r2SCAN gives MgZn<sub>2</sub>O<sub>3</sub>(010) surface (Cmc2<sub>1</sub>) (remark: on (010), with the saddle 0.02 eV below the gas) a barrier to splitting gaseous H2 in r2SCAN of 0 eV.

r2SCAN predicts that Ag<sub>2</sub>Te<sub>2</sub>Se(20-1) surface (R-3m) (remark: on (20−1), nearest to Se and Te) has a barrier to splitting gaseous H2 in r2SCAN of 0.64 eV and a transition-state energy for splitting H2 in r2SCAN of 0.64 eV.

r2SCAN gives La<sub>6</sub>CuW<sub>2</sub>O<sub>13</sub>Cl<sub>5</sub>(1-10) surface (P-1) (remark: on (1−10), next to La and O) a barrier to splitting gaseous H2 in r2SCAN of 0.16 eV, a barrier to splitting adsorbed H2 in r2SCAN of 0.29 eV, a transition-state energy for splitting H2 in r2SCAN of 0.16 eV and an energy of H2's fragments side by side in r2SCAN of 0.10 eV.

r2SCAN gives Th<sub>6</sub>Zn<sub>3</sub>Ga<sub>2</sub>Al<sub>2</sub>Si<sub>7</sub>(0001) surface (P3m1) (remark: on the second side of (0001), next to Ga and Si) a barrier to splitting gaseous H2 in r2SCAN of 1.33 eV, a transition-state energy for splitting H2 in r2SCAN of 1.33 eV and an energy of H2's fragments side by side in r2SCAN of 0.27 eV.

r2SCAN predicts that Ni2GaAlSi(01-11) (P3m1) (remark: on the Al side of (01−11), next to Ni) has a barrier to splitting gaseous H2 in r2SCAN of 0.09 eV, a barrier to splitting adsorbed H2 in r2SCAN of 0.22 eV and a transition-state energy for splitting H2 in r2SCAN of 0.09 eV.

r2SCAN gives Y<sub>3</sub>InS(103) surface (Pnma) (remark: on (103), with the saddle 0.08 eV below the gas) a barrier to splitting gaseous H2 in r2SCAN of 0 eV.

r2SCAN predicts that Tl<sub>2</sub>Hf<sub>4</sub>N<sub>3</sub>(0001) surface (R-3m) (remark: on (0001), next to Tl) has a barrier to splitting gaseous H2 in r2SCAN of 1.12 eV, a transition-state energy for splitting H2 in r2SCAN of 1.12 eV and an energy of H2's fragments side by side in r2SCAN of 0.60 eV.

r2SCAN gives TiPt<sub>2</sub>Cd(112) surface (I4/mmm) (remark: on (112), with the saddle 0.02 eV below the gas) a barrier to splitting gaseous H2 in r2SCAN of 0 eV.

r2SCAN gives Ru<sub>3</sub>OsP<sub>4</sub>(011) surface (Pm) (remark: on the first side of (011), nearest to Os) a barrier to splitting gaseous H2 in r2SCAN of 0.08 eV.

r2SCAN gives NiCuH(001) surface (P4/nmm) (remark: on (001), next to Ni) a barrier to splitting gaseous H2 in r2SCAN of 0.52 eV, a transition-state energy for splitting H2 in r2SCAN of 0.52 eV and an energy of H2's fragments side by side in r2SCAN of 0.13 eV.

r2SCAN gives Mg<sub>8</sub>TiHg<sub>7</sub>(108) surface (P4mm) (remark: on the second side of (108), with the saddle 0.05 eV below the gas) a barrier to splitting gaseous H2 in r2SCAN of 0 eV.

r2SCAN predicts that Ti<sub>2</sub>Si<sub>3</sub>S(010) surface (Cmcm) (remark: on (010), next to S and Ti) has a barrier to splitting gaseous H2 in r2SCAN of 1.42 eV, a transition-state energy for splitting H2 in r2SCAN of 1.42 eV and an energy of H2's fragments side by side in r2SCAN of 1.11 eV.

r2SCAN gives AlTa<sub>4</sub>Te<sub>4</sub>(100) surface (Pbam) (remark: on (100), nearest to Ta and Te) a barrier to splitting gaseous H2 in r2SCAN of 1.12 eV and a transition-state energy for splitting H2 in r2SCAN of 1.12 eV.

r2SCAN gives K<sub>6</sub>Bi<sub>2</sub>O(001) surface (Amm2) (remark: on the first side of (001), nearest to K) a barrier to splitting gaseous H2 in r2SCAN of 0.05 eV and a transition-state energy for splitting H2 in r2SCAN of 0.05 eV.

r2SCAN gives TiNiH<sub>3</sub>(010) surface (Cmcm) (remark: on (010), nearest to Ni and Ti) a barrier to splitting gaseous H2 in r2SCAN of 0.66 eV, a barrier to splitting adsorbed H2 in r2SCAN of 0.90 eV and a transition-state energy for splitting H2 in r2SCAN of 0.66 eV.

r2SCAN gives the (110) surface of Rh2Pd6ZnIn7 (Fd-3m) (remark: on the RhPd3ZnIn3 side of (110), with the saddle 0.42 eV below the gas) a barrier to splitting gaseous H2 in r2SCAN of 0 eV.

r2SCAN gives NbGaGe(131) surface (Cmcm) (remark: on (131), with the saddle 0.40 eV below the gas) a barrier to splitting gaseous H2 in r2SCAN of 0 eV.

r2SCAN predicts that the (001) surface of YMg7 (Cmcm) (remark: on (001), with the saddle 0.01 eV below the gas) has a barrier to splitting gaseous H2 in r2SCAN of 0 eV.

r2SCAN gives CuTa<sub>2</sub>S<sub>4</sub>(001) surface (Pmn2<sub>1</sub>) (remark: on the Cu side of (001), nearest to Cu) a barrier to splitting gaseous H2 in r2SCAN of 0.23 eV, a barrier to splitting adsorbed H2 in r2SCAN of 0.71 eV, a transition-state energy for splitting H2 in r2SCAN of 0.23 eV and an energy of H2's fragments side by side in r2SCAN of 0.20 eV.

r2SCAN gives the (001) surface of Ba20OTe19 (P-1) (remark: on (001), with the saddle 0.10 eV below the gas) a barrier to splitting gaseous H2 in r2SCAN of 0 eV.

r2SCAN predicts that the (001) surface of AlZr3Si2Se3 (P-4m2) (remark: on the first side of (001), nearest to Se and Zr) has a barrier to splitting gaseous H2 in r2SCAN of 1.97 eV, an energy of H2's fragments side by side in r2SCAN of 1.70 eV and a transition-state energy for splitting H2 in r2SCAN of 1.97 eV.

r2SCAN gives Ru<sub>4</sub>Zn<sub>2</sub>Si<sub>3</sub>(110) surface (I4/mmm) (remark: on (110), with the saddle 0.76 eV below the gas) a barrier to splitting gaseous H2 in r2SCAN of 0 eV.

r2SCAN gives Mo<sub>3</sub>Te<sub>4</sub>(10-11) surface (R-3) (remark: on (10−11), next to Mo) a barrier to splitting gaseous H2 in r2SCAN of 0.33 eV, a barrier to splitting adsorbed H2 in r2SCAN of 0.78 eV and a transition-state energy for splitting H2 in r2SCAN of 0.33 eV.

the study of a molecule's splitting in DFT (r²SCAN, on a path from the gas that only a learned potential relaxed) gives La<sub>6</sub>GaTe<sub>5</sub>(01-12) surface (P-3m1) (remark: on the second side of (01−12)) a barrier to splitting gaseous H2 in r2SCAN of 0 eV.